Simulation summary

| Crystal | Space group | System | Functional | Result |
|---|---|---|---|---|
| Au3CdIn3Pd5Sn3 | P3, no. 143 | middle impurity pair | GGA-PBEsol | density of states within about 0.4 eV of the Fermi energy 0.336 states/eV per atom |
| BaAg2SnSe4 (barium silver tin selenide) | I222, no. 23 | (001) surface, 12.9 Å slab | GGA-PBE | calculated direct band gap 0.619 eV |
| GeMg2N4Si | Pc, no. 7 | - | GGA-PBE | volumetric mass density 3.705 g/cm3; average nearest-neighbor distance ⟨dNN⟩ 1.859 Å; unit-cell parameter a 5.137 Å; unit cell dimension b 5.440 Å; c lattice constant 8.342 Å; conventional-cell β 127.9 deg |
| TiIrBr6 (titanium iridium bromide) | C2, no. 5 | - | PBE+D3(BJ) | cell volume per atom 26.6 Å3/atom |